Simulation summary

formula, space group, system, theory, remark, formation energy per atom [eV/atom]
C1 Hf1 N2 W2, #156, -, r²SCAN, -, -0.5
C1 Co4 Eu1, #191, -, PBE+U, -, 0.1
ordered CdSe0.5Te0.5, #160, -, GGA-PBEsol, -, -0.5
C5 Si4 Ta1, #156, -, MACE-MPA-0 (machine-learned potential), -, -0.1
Ta2NbN3, Imm2, Imm2 order with 42% unlike pairs, GGA-PBE, -, -1.3
Fe1 Ni3, #59, -, MACE-MPA-0 (machine-learned potential), -, -0.1
Al1 Cu1 Rh1, #156, -, MACE-MPA-0 (machine-learned potential), -, -0.3
Bi1 Li3 O4, #31, -, r²SCAN, doubtful: it includes the strain energy of another functional's geometry, -1.7
Ge1 Mo1 Si5 W2, #8, -, r²SCAN, -, -0.3
Br3 Cl3 Cs1 Pt1 Tl1, #160, -, DFT-LDA, -, -1.2
Bi6 In5 Tl1, #115, -, r²SCAN, doubtful: it includes the strain energy of another functional's geometry, 0.0
As3 La1 Mn3, #194, -, GGA-PBE, -, -0.4
ordered Si0.5Ge0.5, #160, -, r²SCAN, -, 0.0
SnGeSiO6, P2, -, LAK, doubtful: it includes the strain energy of another functional's geometry, -2.1
Al3 La1 Mg2, #191, -, MACE-MPA-0 (machine-learned potential), -, -0.2
Cl5 Re2 Se4, #1, -, r2SCAN+rVV10, -, -0.5
SiSn, Pmma, -, r²SCAN, doubtful: it includes the strain energy of another functional's geometry, 0.5
C1 N4 Ti3 V2, #166, -, GGA-PBEsol, doubtful: it includes the strain energy of another functional's geometry, -1.6
Sb2Mn2O7, Fd-3m, -, GGA-PBEsol, not the ground state, -1.5
LiNbO3-type manganese metastannate, -, -, GGA-PBEsol, -, -1.5
SnReSe4, P2/m, -, GGA-PBE, doubtful: it includes the strain energy of another functional's geometry, -0.1
Co1 O2 Zn1, #156, -, r²SCAN, not the ground state; doubtful: it includes the strain energy of another functional's geometry, -1.3
Bi1 Cl6 Cs2 Tl1, #225, -, DFT-LDA, doubtful: it includes the strain energy of another functional's geometry, -1.5
zinc tin nitride, #187, -, optB88-vdW, -, 0.6
Cs1 I6 Pt1 Rb1, #216, -, GGA-PBEsol, -, -1.0
lithium orthoniobate, #62, -, DFT-LDA, doubtful: it includes the strain energy of another functional's geometry, -2.7
Au1 Cu1 In1, #156, -, DFT-LDA, doubtful: it includes the strain energy of another functional's geometry, 0.1
ordered AlAs0.875Sb0.125, #6, -, r²SCAN, doubtful: it includes the strain energy of another functional's geometry, -0.6
O4 Si1 W1, #65, -, GGA-PBEsol, -, -2.3
C3 Hf2 V1, #139, -, GGA-PBE, doubtful: it includes the strain energy of another functional's geometry, -0.7
Hf1 O6 Pb1 Sr2, #87, -, MACE-MPA-0 (machine-learned potential), -, -2.7
Ag1 Mn1 O3 Tl1, #62, -, PBE+U, -, -1.1